DFT results

Crystal & Space group & System & Method & Volume that one added Sc atom takes up [Å³] & Change of the cell's net moment with one Sc atom added [μB] \\
\hline
monoclinic W$_4$Gd$_2$O$_{15}$ & P2$_1$/c & interstitial Sc & r2SCAN & 19.2 & 1 \\